transition-state theory with Eckart tunneling on r²SCAN-D4//ωB97X-D3(BJ) gives the reaction of SiH(CH3)3 with N2H4 to form SiH(CH3)2(NHNH2) and CH4 in the gas phase (remark: the same calculation in ωB97M-V missed its lab check on rates) a log₁₀ of the second-order rate constant (cm³ molecule⁻¹ s⁻¹) in the infinite-pressure limit at 100 °C of -38.7, a log₁₀ of the second-order rate constant (cm³ molecule⁻¹ s⁻¹) in the infinite-pressure limit at 200 °C of -33.5, a log₁₀ of the second-order rate constant (cm³ molecule⁻¹ s⁻¹) in the infinite-pressure limit at 300 °C of -30.1 and a log₁₀ of the second-order rate constant (cm³ molecule⁻¹ s⁻¹) in the infinite-pressure limit at 400 °C of -27.6.

r²SCAN+rVV10 gives HfI4 adsorbed on amorphous SiO2 surface with an OH density of 4.1 nm⁻² (1.45 nm² cell) (remark: one patch of a glass that a learned potential made; the reference surface relaxed to a lower form; the slab has a lower form) a shortest distance from the molecule's Hf to the surface's O of 2.27 Å, a maximum Hf-I bond elongation upon adsorption of 6 % and a net molecular charge in the adsorbed state (Bader partitioning) of -0.02 e.